At the rev-vdW-DF2 level, the step NH3* + F* → NH2* + HF* on ZrSi2(021) in the setting with c < a < b, Si-terminated (remark: not checked against measurements) shows a ΔrE for separately adsorbed species of 0.52 eV.

At the rev-vdW-DF2 level, the dissociation of adsorbed SiHI2 into adsorbed SiI2 and H on Mo/Si-terminated tetragonal MoSi2(110) (remark: not checked against measurements) shows a ΔrE for separately adsorbed species of 0.24 eV.

According to rev-vdW-DF2//r2SCAN+rVV10, the reaction H* + H* → H2(g) (recombinative desorption) at two top atoms that face each other across a trough (Al-H and N-H) on otherwise clean AlN(10-10) surface (1.23 nm² simulation cell) (remark: not checked against measurements) has a ΔE to the non-interacting products (reaction energy) of 1.26 eV, a surface reaction energy excluding product desorption of 1.04 eV and an energy of desorption of the gaseous product of 0.21 eV.

According to rev-vdW-DF2, CH3OH(a) → CH2OH(a) + H(a) on the Al-terminated (10-11) face of Ni2Al3 (remark: not checked against measurements) has a ΔrE for separately adsorbed species of -0.50 eV.

At the optB88-vdW//rev-vdW-DF2 level, the reaction Rh(C2H4)2(acac)* → Rh(CH3C(O)CHC(CH2)O)(C2H4)2* + H* on Rh(111) precovered with 15.9 Si per nm² (1.57 nm² cell, acac: acetylacetonate) (remark: this method puts whole depositions too far uphill) shows a ΔrE for separately adsorbed species of -0.70 eV.

According to rev-vdW-DF2//r2SCAN+rVV10, the etch step (*Ge)GeBr3 + HBr(g) → *GeH + GeBr4(g) (HBr breaking the last Ge-Ge back bond; once the site has reacted with 2 HBr) on Ge(100)-(2×1), with one Br on each dimer atom (1.28 nm² cell) (remark: not checked against measurements; includes the strain of a crowded layer; may include the relief of strain in an etched pit) has a ΔE_rxn with reactants and products at infinite separation of -0.78 eV, a relative energy of the adsorbed product state (separated reactants = 0) of -1.22 eV and a desorption energy E_des of the volatile product of 0.45 eV.

At the rev-vdW-DF2 level, the reaction Zr(CH2)* → Zr* + CH2* on Al-terminated D023-ZrAl3(110) (remark: this method puts whole depositions too far uphill) shows a ΔrE for separately adsorbed species of 0.04 eV.

At the rev-vdW-DF2//r2SCAN+rVV10 level, the reaction O-H* + MoF6 → O-MoF5* + HF (first ligand exchange) on hydroxylated monoclinic HfO2(-111), with 2.3 terminal OH and 2.3 bridging OH per nm² (1.31 nm² cell) (remark: not checked against measurements; a surface atom is also pulled from its site; other bonds change too) shows an energy of the separated products relative to the separated reactants of -2.17 eV.

According to r2SCAN+rVV10//rev-vdW-DF2, the surface reaction CH3C(O)CHCHCHCH* + O* ⟶ CH2C(O)CHCHCHCH* + OH* on the Pt(111) slab (remark: not checked against measurements) has a ΔrE for separately adsorbed species of -0.07 eV.

At the RPBE//r2SCAN+rVV10 level, the etch step ClF3(g) → ClF2 (on 1 Si) + F (on 1 Si) (ClF3 breaking its Cl-F bond) on bare silicon (111) surface, 2×2 adatom–rest-atom reconstruction (in-plane supercell area: 1.54 nm2) (remark: not checked against measurements) shows a reaction energy relative to the separated reactants of -5.77 eV.

According to r2SCAN+rVV10, the reaction La-O + H2 → La-H + H-O of one molecule with one La-O bond in La2Si2O7 in the amorphous state (at one 2.36 Å bond selected for low transition-state and product energies, attacked La coordinated by 7 O, leaving O by 3 La, La–O–La angles of 109° and 110° to the breaking bond) (remark: this method missed its lab check on reaction energies; a learned potential made the glass; other bonds change too; the search is unsure in glasses with a metal; the attacked bond doesn't fully break) has an energy of reaction from the separated gas molecule and glass, negative when energetically favored of -0.24 eV.

According to rev-vdW-DF2, the reaction SiHF2* → SiF2* + H* on Ir(100) (remark: not checked against measurements) has a ΔrE for separately adsorbed species of -1.27 eV.

According to optB88-vdW//rev-vdW-DF2, Si2H6* scission to SiH3SiH2* + H* over Ni-terminated δ-phase Ni2Si (100) (lattice axes b < a < c) carrying 5.7 preadsorbed CO per nm² (periodic surface cell of 1.05 square nanometres) (remark: not checked against measurements; an adsorbate has partly split; it may split as it lands; the layer rearranges into a higher form than its reference, and a lower one may exist) has a ΔrE for separately adsorbed species of -0.23 eV.

According to rev-vdW-DF2, the reaction SiH2I2* → SiH2I* + I* on Si-terminated MnP-type RhSi(011) (axes b < a < c) precovered with 8.8 Cl per nm² (1.58 nm² cell) (remark: not checked against measurements) has a ΔrE for separately adsorbed species of -0.95 eV.

According to optB88-vdW//rev-vdW-DF2, the reaction ScBr3* + Si* → ScBr2* + SiBr* on Sc/Si-terminated ScSi(010) (axes c < a < b) (remark: this method puts whole depositions too far uphill; an adsorbate has partly split) has a ΔrE for separately adsorbed species of 1.63 eV.

At the rev-vdW-DF2 on r2SCAN+rVV10 geometries level, the reaction Si-O + HF → Si-F + H-O of one molecule with one Si-O bond in amorphous CaMgSi2O6 (lowest found in a search over such bonds) (remark: the same calculation in r2SCAN+rVV10 missed its lab check on reaction energies; a learned potential made the glass; the search is unsure in glasses with a metal) shows an energy of reaction from the separated gas molecule and glass, negative when energetically favored of -1.16 eV.

According to r2SCAN+rVV10//rev-vdW-DF2, the dissociation of adsorbed HCOOH into adsorbed COOH and H on N(CH3)2-precovered Mo(321) (3.6 N(CH3)2 per nm²) (periodic surface cell of 1.11 square nanometres) (remark: not checked against measurements) has a ΔrE for separately adsorbed species of -0.98 eV.

At the rev-vdW-DF2 level, Al(CH3)2Cl2* + NiCl* → Al(CH3)Cl2* + Ni(CH3)Cl* on NiAl(100) (Al termination) (remark: this method puts whole depositions too far uphill) shows a ΔrE for separately adsorbed species of -0.87 eV.

At the r2SCAN+rVV10 level, the reaction N-H* + TaCl5 → N-TaCl4* + HCl (first ligand exchange) on β-Si3N4(0001) with 6.0 NH2 and 6.0 NH per nm² (1.50 nm² cell) (remark: not checked against measurements; other bonds change too) shows an energy of the separated products relative to the separated reactants of -0.95 eV.

At the r2SCAN+rVV10 level, the reaction Ge-Se + HF → Ge-F + H-Se of one molecule with one Ge-Se bond in GeSe in the amorphous state (at one Ge–Se bond taken as typical, 2.37 Å long and at 107° to the leaving atom's other bond, attacked Ge coordinated to 2 Se and 2 Ge, leaving Se to 2 Ge) (remark: this method missed its lab check on reaction energies; a learned potential made the glass) shows an energy of reaction from the separated gas molecule and glass, negative when energetically favored of 0.44 eV.

At the r2SCAN+rVV10 level, the reaction CH3* + H* → CH4(g) (recombinative desorption) at two bonded surface atoms (In-CH3 and Sb-H) on otherwise clean InSb(110) (1.80 nm² cell) (remark: not checked against measurements) shows a ΔE to the non-interacting products (reaction energy) of -0.70 eV, a surface reaction energy excluding product desorption of -0.89 eV and an energy of desorption of the gaseous product of 0.19 eV.

At the RPBE//rev-vdW-DF2 level, adsorbed HCOOH → adsorbed COOH + adsorbed H on Ru(10-15) bearing 2.4 Me-amd ligands per nm² (1.69 nm² cell, Me-amd: N,N'-dimethylacetamidinate) (remark: not checked against measurements) shows a ΔrE for separately adsorbed species of -0.69 eV.

According to optB88-vdW//rev-vdW-DF2, the elementary step SiI* → I* + Si* over the Si-terminated (210) surface of HfSi (cell axes b < c < a) (remark: not checked against measurements) has a ΔrE for separately adsorbed species of -0.33 eV.

According to RPBE//r2SCAN+rVV10, the ligand transfer F* + TiCl4 → Cl* + TiFCl3, which hands Cl to a top Hf atom (originally bonded to 6 F; already with 2 Cl in place of as many F) on HfF4(100) slab (in-plane supercell area: 1.52 nm2) (remark: not checked against measurements; other bonds change too) has a ΔE (separated reactants → separated products) of 1.02 eV, a reaction energy with products still adsorbed, relative to the separated reactants of 1.18 eV and a ΔE_des of the gaseous product of -0.16 eV.

At the RPBE//r2SCAN+rVV10 level, the reaction O-GeI3* + H → O-GeI2* + HI (ligand's removal by a hydrogen atom; following O-H* + GeI4 → O-GeI3* + HI; the grafted Ge is bonded to one O of the surface) on α-cristobalite SiO2(101) at a hydroxyl coverage of 4.9 nm⁻² (one OH per silanol Si) (computational cell spanning 1.63 nm^2) (remark: not checked against measurements) shows a reaction energy with reactants and products at infinite separation of -1.19 eV, a relative energy of the adsorbed product state before desorption (separated reactants = 0) of -1.07 eV and a volatile by-product desorption energy of -0.12 eV.

According to RPBE//rev-vdW-DF2, the dissociation of adsorbed CH2N(CH)CH2CH2N into adsorbed CHN(CH)CH2CH2N and H on the Co/Si-terminated CoSi2(110) surface (remark: not checked against measurements) has a ΔrE for separately adsorbed species of -0.03 eV.

At the r2SCAN+rVV10 level, the ligand transfer F* + SOCl2 → Cl* + SOFCl, which hands Cl to a top Mg atom (originally bonded to 5 F) on MgF2(110) slab (in-plane supercell area: 1.58 nm2) (remark: not checked against measurements; the product has a lower form) shows a ΔE (separated reactants → separated products) of 1.13 eV and a ΔE_des of the gaseous product of 1.18 eV.

At the r2SCAN+rVV10 level, the etch step *OH + *OH → *O + H2O(g) (H2O forming from OH and a neighbouring OH; once the site has reacted with 2 HCl) on bixbyite-structured In2O3 (111) surface without adsorbates (lateral cell size: 1.78 nm²) (remark: not checked against measurements; the initial surface may have a lower form) shows a reaction energy E_rxn with the separated products as the final state of 2.86 eV.

At the rev-vdW-DF2 level, hydrogen transfer from cyclo[CCHCHCHCH]* to the mixed Si–Ti-terminated C54-TiSi2(131) surface (axes a < b < c), giving cyclo[CCCHCHCH]* + H* (remark: not checked against measurements) shows a ΔrE for separately adsorbed species of 0.05 eV.

At the r2SCAN+rVV10//rev-vdW-DF2 level, the reaction Al(iPr-amd)(C2H5)2* → Al(C2H5)2* + iPr-amd* on Al/Cu-terminated θ-CuAl2(101) (iPr-amd: N,N'-diisopropylacetamidinate) (remark: this method puts whole depositions too far uphill) shows a ΔrE for separately adsorbed species of -0.14 eV.

At the RPBE//r2SCAN+rVV10 level, the ligand transfer F* + TiCl4 → Cl* + TiFCl3, which hands Cl to a top Ga atom (originally bonded to 3 F and 2 O; already with 2 Cl in place of as many F) on (010) surface of fluorinated β-Ga2O3, 11.6 F atoms/nm² (in-plane supercell area: 1.37 nm2) (remark: not checked against measurements; the ligand ends on another atom; the surface is metastable, as it has a lower form) shows a ΔE from the most strongly bound state found to the isolated products of -0.25 eV.

At the r2SCAN+rVV10//rev-vdW-DF2 level, Ru(CH3)Cl3(ads) → RuCl3(ads) + CH3(ads) on mixed-terminated (Al/Ru) RuAl(110) (remark: this method puts whole depositions too far uphill; the slab's lower magnetic state isn't used) shows a ΔrE for separately adsorbed species of 0.41 eV.